BLYP gives the (0001) surface of β-Sn3N4 (P63/m) (8.6 Å film) (remark: doubtful: it includes the strain energy of another functional's geometry) a surface energy γ of 1.37 J/m².

DFT-PBEsol predicts that a neutral In-on-Sc antisite in YSc2In2N5 (R-3m) (30-atom cell) has a calculated largest gap near E$_{F}$ of 1.651 eV and a calculated gap between the highest occupied and lowest unoccupied levels of 1.651 eV.